Computed values

Q: What does r²SCAN give for Zr substituting for La in La2Pd5Au5 (P-3m1) (1 in 6) (remark: doubtful: it includes the strain energy of another functional's geometry)?
A: The energy of substitution is 1.98 eV.

Task: estimate the LDA result for Sn substituting for As (Sn(As)) (next to 3 Ga and 1 In) in ordered In0.2Ga0.4Al0.4As (Cm, no. 8) (1 in 15) (remark: doubtful: it includes the strain energy of another functional's geometry).
Answer: energy of substitution 1.23 eV

Q: What does PBEsol give for BVS4 (I-4, no. 82)?
A: The a is 5.056 angstrom and the unit-cell edge length c is 9.089 angstrom.

Q: What does MACE-MPA-0 (machine-learned potential) give for ordered Co2Hf0.5Zr0.5SiGe (Amm2, no. 38)?
A: The bulk elastic modulus is 172 GPa.

Q: What does PET-MAD-S 1.6 (machine-learned potential) give for chalcopyrite silver gallium sulfide(110) surface (I-42d, no. 122) (8.2 Å film)?
A: The surface energy is 0.46 J m-2.

Q: What does LDA give for Sb substituting for Bi (Sb(Bi)) (site 1 of 3) in tsumoite (bismuth monotelluride) (1 in 18)?
A: The calculated E_gap (HOMO-LUMO) is 0.055 eV.

Task: estimate the PBE result for Mg6SiGe2 (Immm, no. 71).
Answer: calculated smallest direct gap 0.416 eV

Task: estimate the PBEsol result for Fe substituting for Co (Fe(Co)) (site 1 of 2) in La2Co3 (Cmce, no. 64) (16.7% Fe).
Answer: a 4.665 angstrom, b 10.09 angstrom, unit-cell edge length c 7.758 angstrom, doped-site bond distance d_avg, averaged over the 4 nearest neighbours 2.349 angstrom and volume change per atom 0.860 %

Task: estimate the PBE result for the (100) surface of Fe5Ni (Cmmm) (6.0 Å film).
Answer: ⟨dNN⟩ 2.447 angstrom, distance between the top and bottom atomic planes of the slab 4.031 angstrom and minimum nearest-neighbour distance 2.405 angstrom

Q: What does PBE give for a neutral Ta vacancy (site 1 of 2) in Ta4NbN5 (P-6m2) (40-atom cell)?
A: The N(E) within ~0.4 eV of EF is 0.202 states/eV per atom.

Task: estimate the PBEsol result for TaCo2Al(110) surface (P4/mmm, no. 123) (7.9 Å film).
Answer: surface energy 2.62 J m-2

Task: estimate the PBE result for the (11-20) surface of GaBP2 (P3m1) (7.0 Å film) (remark: doubtful: it includes the strain energy of another functional's geometry).
Answer: surface energy 0.43 J m-2

Task: estimate the PBE result for Co3Al4(001) surface (C2/m, no. 12) (4.5 Å film).
Answer: work function φ 3.88 eV

Q: What does PBE give for beta′-CuZn(110) surface (12.5 Å film) (remark: doubtful)?
A: The N(E) within ~0.2 eV of EF is 0.331 states/eV per atom.

Task: estimate the MACE-MPA-0 (machine-learned potential) result for a neutral Hf-on-Zr antisite defect (Hf(Zr)) (4-fold site) in ordered Hf0.25Zr0.5Ti0.25O2 (I-4, no. 82) (24-atom cell, from the pure elements).
Answer: defect formation enthalpy ΔHf -0.58 eV

Q: What does LDA give for ordered GaSb0.25As0.75 (P-43m, no. 215)?
A: The HV (empirical estimate) is 6.071 GPa, the longitudinal wave speed cL in a polycrystal is 4.674 km s⁻¹, the transverse sound velocity vt of the polycrystalline aggregate is 2.702 km s⁻¹ and the Debye temperature ΘD from the average sound velocity is 311.4 K.

Q: What does PET-OMat-S (machine-learned potential) give for BaSeS (Cc, no. 9)?
A: The heat of formation is -1.39 eV per atom.

Q: What does rev-vdW-DF2 give for a 2D sheet of GeSb2Se2Te2 (R3m, no. 160) (1 layer) (remark: doubtful)?
A: The VBM depth below vacuum is 4.57 eV.

Task: estimate the PBE result for TaMoW2CN3 (P3m1, no. 156).
Answer: mass per unit volume 13.80 g cm⁻³, ⟨dNN⟩ 2.178 angstrom, a 2.893 angstrom, unit-cell edge length c 11.59 angstrom, mean nearest-neighbour (NN) distance of molybdenum for a coordination number of 6 2.239 angstrom and mean nearest-neighbour (NN) distance of tungsten for a coordination number of 6 2.162 angstrom

Q: What does PBEsol give for YLuHf4Zr2 (Pmm2, no. 25)?
A: The volume per atom is 23.2 Å³/atom.

Q: What does PET-OMat-S (machine-learned potential) give for Y3TlZnAs2P2 (Cmm2, no. 35)?
A: The bulk elastic modulus is 37 GPa.

Task: estimate the PET-OMAD-S (machine-learned potential) result for a 2D sheet of Al3BN4 (remark: doubtful: the cell and its end members may not have kept one structure).
Answer: E_mix (reference: BN and AlN sheets of the same type) 187.2 meV per atom

Task: estimate the PBEsol result for a 2D sheet of ordered WTe0.25Se1.75 (remark: doubtful: the cell and its end members may not have kept one structure).
Answer: E_mix (reference: WTe2 and WSe2 sheets of the same type) 5.389 meV per atom

Q: What does r2SCAN+D3(BJ) give for InAlTe2 (P-6m2)?
A: The bulk elastic modulus is 23 GPa.